Calculated properties

NiRhAs (space group F-43m) by PET-OMat-S (machine-learned potential) → ΔH_f -0.3 eV atom⁻¹
AgCsTe (space group P-6m2) by RPA@r2SCAN → ΔH_f -0.8 eV atom⁻¹
AlIrTa (space group P-62m) by SevenNet-0 (machine-learned potential) → ΔH_f -0.7 eV atom⁻¹
ZnCaBaAs₂ (space group Cmc2₁) by DFT-r2SCAN → ΔH_f -1.2 eV atom⁻¹
InAlNa₄I₆ (space group C2/m) by AM05 → ΔH_f -0.9 eV atom⁻¹
Au₂AgTeSe₃Cl (space group Cm) by DFT-HSE06 → ΔH_f -0.1 eV atom⁻¹
Zn3Ga (space group I4/mmm) by DFT-HSE06 → ΔH_f 0.0 eV atom⁻¹
Mg2HgO3 (space group R-3m) by r2SCAN+D3(BJ)-ATM → ΔH_f -2.1 eV atom⁻¹
SrAuAl3 (space group I4mm) by SOGGA → ΔH_f -0.5 eV atom⁻¹
SrMgZnAl2 (space group Imm2) by DFT-HSE06 (remark: doubtful: it includes the strain energy of another functional's geometry) → ΔH_f -0.2 eV atom⁻¹
Rh₄Cr (space group I4/mmm) by DFT-PBEsol → ΔH_f 0.0 eV atom⁻¹
Sn₃FeTi₂ (space group Cmmm) by DFT-r2SCAN (remark: not the ground state; doubtful) → ΔH_f -0.2 eV atom⁻¹
SnNi₄Gd (space group Cmmm) by DFT-r2SCAN → ΔH_f -0.3 eV atom⁻¹
GaCu₃Hf₂ (space group R-3m) by OFR2 (remark: doubtful: it includes the strain energy of another functional's geometry) → ΔH_f -0.2 eV atom⁻¹
Ca2PI (space group R-3m) by DFT-PBEsol → ΔH_f -1.5 eV atom⁻¹
Sb₃AlN₃As (space group Pm) by DFT (LDA) (remark: doubtful: it includes the strain energy of another functional's geometry) → ΔH_f -0.1 eV atom⁻¹
Sn₃ZrS₈ (space group R-3m) by r2SCAN+D3(BJ) → ΔH_f -0.9 eV atom⁻¹
SrBaGe₂O₆ (space group Fm-3m) by PBEsol+D3(BJ) → ΔH_f -2.5 eV atom⁻¹
ThCd₂S₄ (space group Cmmm) by r2SCAN+D3(BJ)-ATM → ΔH_f -1.3 eV atom⁻¹
SnIn2S2Te2 (space group R3m) by r2SCAN+rVV10 → ΔH_f -0.5 eV atom⁻¹
Al₂CdBaSi (space group Imm2) by DFT-PBEsol → ΔH_f -0.3 eV atom⁻¹
HgHI (space group P1) by optB88-vdW → ΔH_f -0.4 eV atom⁻¹
InNaRb₂I₂Cl₂ (space group P2/m) by PET-MAD-S 1.6 (machine-learned potential) → ΔH_f -1.6 eV atom⁻¹
Fr2CsH3 (space group I4/mmm) by DFT-r2SCAN → ΔH_f -0.2 eV atom⁻¹
Cs2Hg3Hf2S8 (space group P-1) by r2SCAN+rVV10 (remark: doubtful: it includes the strain energy of another functional's geometry) → ΔH_f -1.1 eV atom⁻¹
SrCa3Sb8 (space group Cm) by PET-OMat-S (machine-learned potential) → ΔH_f -0.6 eV atom⁻¹
Ag₂KPO₄ (space group I-42m) by DFT (LDA) (remark: doubtful: it includes the strain energy of another functional's geometry) → ΔH_f -1.7 eV atom⁻¹
Li2SrSnSe4 (space group I-42m) by DFT-r2SCAN → ΔH_f -1.3 eV atom⁻¹
GeIBr₂ (space group C2/m) by DFT (LDA) (remark: doubtful: it includes the strain energy of another functional's geometry) → ΔH_f -0.7 eV atom⁻¹
WVN2 (space group P-6) by DFT-HSE06 (remark: doubtful: it includes the strain energy of another functional's geometry) → ΔH_f -0.7 eV atom⁻¹
Nb₂TaTe₆H₃ (space group Cm) by SCAN+rVV10 → ΔH_f -0.5 eV atom⁻¹
SnCdPbTe₃ (space group Imm2) by DFT-HSE06 (remark: doubtful: it includes the strain energy of another functional's geometry) → ΔH_f -0.4 eV atom⁻¹